- AlCuNi2 [P4/mmm, #123]: PET-OMat-S (machine-learned potential) K0 169 GPa
- Cu2AgScF8 [I-4, #82], +2.4% (001) biaxial strain: HSE06 hybrid DFT magnetization M 0.17 μB per atom